ordered Mg0.5Hg0.5O (R-3m, No. 166), free carriers (electrons) by HSE06+SOC → thermoelectric power (TEP) at 900 K with doping of 1e+18 per cubic centimetre -693 uV/K, thermoelectric power (TEP) at 900 K with doping of 1e+19 per cubic centimetre -495 uV/K, thermoelectric power (TEP) at 900 K with doping of 1e+20 per cubic centimetre -298 uV/K, thermoelectric power (TEP) at 900 K with doping of 1e+21 per cubic centimetre -117 uV/K
Rb2CaH4 (I4/mmm), electrons by HSE06+SOC → thermoelectric power (TEP) at 900 K with doping of 1e+18 per cubic centimetre -709 uV/K, thermoelectric power (TEP) at 900 K with doping of 1e+19 per cubic centimetre -510 uV/K, thermoelectric power (TEP) at 900 K with doping of 1e+20 per cubic centimetre -313 uV/K, thermoelectric power (TEP) at 900 K with doping of 1e+21 per cubic centimetre -128 uV/K
SnWO4 (P21/c, No. 14), free carriers (electrons) by HSE06+SOC → thermoelectric power (TEP) at 900 K with doping of 1e+18 per cubic centimetre -780 uV/K, thermoelectric power (TEP) at 900 K with doping of 1e+19 per cubic centimetre -581 uV/K, thermoelectric power (TEP) at 900 K with doping of 1e+20 per cubic centimetre -383 uV/K, thermoelectric power (TEP) at 900 K with doping of 1e+21 per cubic centimetre -190 uV/K
Cu2SO4 (Fddd, No. 70), holes by HSE06+SOC → thermoelectric power (TEP) at 900 K with doping of 1e+18 per cubic centimetre 824 uV/K, thermoelectric power (TEP) at 900 K with doping of 1e+19 per cubic centimetre 626 uV/K, thermoelectric power (TEP) at 900 K with doping of 1e+20 per cubic centimetre 427 uV/K, thermoelectric power (TEP) at 900 K with doping of 1e+21 per cubic centimetre 228 uV/K
Bi2MgPtO6 (P21/c, No. 14), holes by HSE06+SOC → thermoelectric power (TEP) at 900 K with doping of 1e+18 per cubic centimetre 785 uV/K, thermoelectric power (TEP) at 900 K with doping of 1e+19 per cubic centimetre 587 uV/K, thermoelectric power (TEP) at 900 K with doping of 1e+20 per cubic centimetre 390 uV/K, thermoelectric power (TEP) at 900 K with doping of 1e+21 per cubic centimetre 202 uV/K
CsCl-type RbBr (Pm-3m, No. 221), holes by HSE06+SOC → thermoelectric power (TEP) at 900 K with doping of 1e+18 per cubic centimetre 877 uV/K, thermoelectric power (TEP) at 900 K with doping of 1e+19 per cubic centimetre 678 uV/K, thermoelectric power (TEP) at 900 K with doping of 1e+20 per cubic centimetre 480 uV/K, thermoelectric power (TEP) at 900 K with doping of 1e+21 per cubic centimetre 283 uV/K
LiGaSi2O6 (C2/c), electrons by r²SCAN+SOC → thermoelectric power (TEP) at 900 K with doping of 1e+18 per cubic centimetre -537 uV/K, thermoelectric power (TEP) at 900 K with doping of 1e+19 per cubic centimetre -340 uV/K, thermoelectric power (TEP) at 900 K with doping of 1e+20 per cubic centimetre -158 uV/K
C6H6AgBF4N4 (Pc, No. 7), free carriers (electrons) by r²SCAN+SOC → thermoelectric power (TEP) at 900 K with doping of 1e+18 per cubic centimetre -762 uV/K, thermoelectric power (TEP) at 900 K with doping of 1e+19 per cubic centimetre -564 uV/K, thermoelectric power (TEP) at 900 K with doping of 1e+20 per cubic centimetre -365 uV/K, thermoelectric power (TEP) at 900 K with doping of 1e+21 per cubic centimetre -164 uV/K
Al2SiO4F2 (Pnma), holes by r²SCAN+SOC → thermoelectric power (TEP) at 900 K with doping of 1e+18 per cubic centimetre 773 uV/K, thermoelectric power (TEP) at 900 K with doping of 1e+19 per cubic centimetre 575 uV/K, thermoelectric power (TEP) at 900 K with doping of 1e+20 per cubic centimetre 377 uV/K, thermoelectric power (TEP) at 900 K with doping of 1e+21 per cubic centimetre 185 uV/K
MgB2C2 (Cmce, No. 64), holes by r²SCAN+SOC (remark: The undoped crystal's own electrons and holes change the coefficient by 10 μV/K or more up to 10¹⁸ per cm³ at 900 K, and the second set's often at heavier doping and lower temperature too. Those values hang on the gap, and on giving electrons and holes the same relaxation time. r2SCAN usually makes a gap too narrow. HSE06 gives these bands a gap of 1.85 eV) → thermoelectric power (TEP) at 900 K with doping of 1e+18 per cubic centimetre 736 uV/K, thermoelectric power (TEP) at 900 K with doping of 1e+19 per cubic centimetre 553 uV/K, thermoelectric power (TEP) at 900 K with doping of 1e+20 per cubic centimetre 357 uV/K, thermoelectric power (TEP) at 900 K with doping of 1e+21 per cubic centimetre 175 uV/K
IrPTe (Pbca, No. 61), free carriers (electrons) by HSE06+SOC → thermoelectric power (TEP) at 900 K with doping of 1e+18 per cubic centimetre -632 uV/K, thermoelectric power (TEP) at 900 K with doping of 1e+19 per cubic centimetre -434 uV/K, thermoelectric power (TEP) at 900 K with doping of 1e+20 per cubic centimetre -244 uV/K, thermoelectric power (TEP) at 900 K with doping of 1e+21 per cubic centimetre -97 uV/K
Y3Rh9Sn3Si2 (P-62m, No. 189), free carriers (electrons) by r²SCAN+SOC (remark: The undoped crystal's own electrons and holes change the coefficient by 10 μV/K or more up to 10²¹ per cm³ at 300 K, up to 10²¹ at 600 K and up to 10²¹ at 900 K, and the second set's often at heavier doping and lower temperature too. Those values hang on the overlap, and on giving electrons and holes the same relaxation time. HSE06 gives these bands no gap) → thermoelectric power (TEP) at 900 K with doping of 1e+18 per cubic centimetre -12 uV/K, thermoelectric power (TEP) at 900 K with doping of 1e+19 per cubic centimetre -12 uV/K, thermoelectric power (TEP) at 900 K with doping of 1e+20 per cubic centimetre -14 uV/K, thermoelectric power (TEP) at 900 K with doping of 1e+21 per cubic centimetre -27 uV/K
Ag3SbS4 (I-42m, No. 121), holes by r²SCAN+SOC (remark: The undoped crystal's own electrons and holes change the coefficient by 10 μV/K or more up to 10¹⁹ per cm³ at 600 K and up to 10¹⁹ at 900 K, and the second set's often at heavier doping and lower temperature too. Those values, of which some even have their sign reversed, hang on the gap, and on giving electrons and holes the same relaxation time. r2SCAN usually makes a gap too narrow. HSE06 gives these bands a gap of 1.16 eV) → thermoelectric power (TEP) at 900 K with doping of 1e+18 per cubic centimetre -143 uV/K, thermoelectric power (TEP) at 900 K with doping of 1e+19 per cubic centimetre 178 uV/K, thermoelectric power (TEP) at 900 K with doping of 1e+20 per cubic centimetre 386 uV/K, thermoelectric power (TEP) at 900 K with doping of 1e+21 per cubic centimetre 202 uV/K
AgCd2GaSe4 (I-42m, No. 121), free carriers (electrons) by r²SCAN+SOC → thermoelectric power (TEP) at 900 K with doping of 1e+18 per cubic centimetre -351 uV/K, thermoelectric power (TEP) at 900 K with doping of 1e+19 per cubic centimetre -174 uV/K
La3Au3Sb4 (I-43d, No. 220), free carriers (electrons) by HSE06+SOC → thermoelectric power (TEP) at 900 K with doping of 1e+18 per cubic centimetre -399 uV/K, thermoelectric power (TEP) at 900 K with doping of 1e+19 per cubic centimetre -393 uV/K, thermoelectric power (TEP) at 900 K with doping of 1e+20 per cubic centimetre -223 uV/K, thermoelectric power (TEP) at 900 K with doping of 1e+21 per cubic centimetre -85 uV/K
Pb4TiO6 (Cc, No. 9), holes by r²SCAN+SOC → thermoelectric power (TEP) at 900 K with doping of 1e+18 per cubic centimetre 757 uV/K, thermoelectric power (TEP) at 900 K with doping of 1e+19 per cubic centimetre 558 uV/K, thermoelectric power (TEP) at 900 K with doping of 1e+20 per cubic centimetre 360 uV/K, thermoelectric power (TEP) at 900 K with doping of 1e+21 per cubic centimetre 160 uV/K